compound & space group & theory & result \\
\hline
Al4GeO8 & P21 & r2SCAN & K_0 168 GPa \\
β-ZrNBr & - & HSE06 & calculated bandgap energy 2.4 eV \\